Simulation summary

- TaNb2MoGe8 (Pm), Al substituting for Ge (site 1 of 8), 1 in 16: PET-OMAD-S (machine-learned potential) substitution energy 0.5 eV
- tetragonal LiRaAgAs₂ (I-4m2, tetragonal), Pb_As center, site fraction 1/10: SOGGA11 substitution energy 1.1 eV
- trigonal NbMoSe₃Te (P-3m1, trigonal), S_Se center (site 3 of 3), site fraction 1/18: HSE06 (remark: doubtful: it includes the strain energy of another functional's geometry) substitution energy -0.1 eV
- monoclinic Sr₂Ti₃O₈ (C2/m, monoclinic), Ta_Ti center (site 2 of 2), site fraction 1/6: r2SCAN+D3(BJ)-ATM (remark: doubtful: it includes the strain energy of another functional's geometry) substitution energy 1.1 eV
- Ti2NAs (P63/mmc), Bi substituting for Ti, 1 in 16: mBEEF (remark: doubtful: it includes the strain energy of another functional's geometry) substitution energy 7.1 eV
- chalcopyrite CdGeAs2 (I-42d), Sb substituting for Ge, 1 in 10: PBEsol substitution energy 1.0 eV
- monoclinic Ag₂In₂SSe₃ (C2, monoclinic), Sb_S center, site fraction 1/4: PBEsol substitution energy 1.6 eV
- tetragonal In₅GaP₄As₂ (P-4m2, tetragonal), S_P center (next to 4 In), site fraction 1/8: MACE-MPA-0 (machine-learned potential) substitution energy -0.3 eV
- trigonal In₆Se₅S (P3m1, trigonal), Cd_In center (site 2 of 6), site fraction 1/18: r2SCAN+D3(BJ)-ATM substitution energy 1.0 eV
- monoclinic ScVO₄ (C2/c, monoclinic), Ru_V center, site fraction 1/4: PBEsol substitution energy 6.2 eV
- rhombohedral Mo₂CrMn₃ (R-3m, rhombohedral), W_Mo center, site fraction 1/8: r2SCAN+rVV10 (remark: doubtful: the cells may be in different spin or electronic states, so their differences needn't come from the stated change) substitution energy -2.0 eV
- monoclinic Sn₅Ge₃Si₄ (Pm, monoclinic), P_Si center (next to 2 Ge and 2 Si), site fraction 1/8: LDA substitution energy 0.3 eV
- rhombohedral Ag₃NO₃Se (R3c, rhombohedral), Ge_O center, site fraction 1/12: GAM (remark: doubtful: it includes the strain energy of another functional's geometry) substitution energy 1.6 eV
- hexagonal AuCu₃ (P6₃/mmc, hexagonal), Mn_Cu center, site fraction 1/18: PET-OMat-S (machine-learned potential) substitution energy 0.1 eV
- rhombohedral AuGaS₂ (R-3m, rhombohedral), O_S center, site fraction 1/14: r2SCAN+rVV10 substitution energy -0.8 eV
- NiAs-type AlP (P63/mmc), Se substituting for P, 1 in 18: PET-OMAD-S (machine-learned potential) substitution energy -0.8 eV
- hexagonal BaPd₂Al₃ (P6/mmm, hexagonal), Ag_Pd center, site fraction 1/12: HSE06 substitution energy 1.4 eV
- triclinic ordered Ge₃.₅Si₃.₅C (P1, triclinic), N_C center (next to 4 Si), site fraction 1/4: SevenNet-0 (machine-learned potential) substitution energy -1.2 eV
- ScOBr, Ti_Sc center in a sheet, site fraction 1/8: MACE-MPA-0+D3(BJ) (machine-learned potential) substitution energy 1.7 eV
- tetragonal TiW₇ (P-4m2, tetragonal), Ag_Ti center, site fraction 1/4: vdW-DF3-opt1 (remark: doubtful: it includes the strain energy of another functional's geometry) substitution energy 2.8 eV
- ScPd5Te (P4/mmm), P substituting for Te, 1 in 4: r2SCAN-L (remark: doubtful: it includes the strain energy of another functional's geometry) substitution energy -0.3 eV
- Ru3CuAl4 (Pmmm), Pb substituting for Al (next to 6 Al and 8 Ru), 1 in 16: r2SCAN+rVV10+SOC (remark: doubtful: it includes the strain energy of another functional's geometry) substitution energy 3.3 eV
- orthorhombic Sr₂AgGeSi₂ (Fmmm, orthorhombic), Al_Si center, site fraction 1/8: HSE06 substitution energy 0.4 eV
- hexagonal ZrWMo₂S₈ (P-6m2, hexagonal), Fe_Mo center, site fraction 1/6: PBEsol (remark: doubtful: it includes the strain energy of another functional's geometry) substitution energy 2.9 eV